r2SCAN predicts that a Ce_Li center in LiNbO3-type LiTaO3 has a shortest Ce–O bond length, q = +3 of 2.15 Å, a Ce off-site displacement, q = +3 of 0.45 Å, a shortest Ce–O bond length, q = +2 of 2.23 Å, a Ce off-site displacement, q = +2 of 0.52 Å, a shortest Ce–O bond length, q = +1 of 2.23 Å and a Ce off-site displacement, q = +1 of 0.62 Å. r2SCAN predicts that a Ce_Nb center in zeta-Nb2O5 has a shortest Ce–O bond length, q = -2 of 2.13 Å and a Ce off-site displacement, q = -2 of 0.11 Å.